Task: estimate the r2SCAN+rVV10 result for an α-In2Se3-type monolayer of Ga2O3 (uniform polarization reversal at fixed lattice, at the transition state) (remark: not checked against measurements).
Answer: min. Ga-O bond length (Ga CN 6) 1.87 angstrom and longest Ga–O contact around Ga in 6-fold coordination 2.70 angstrom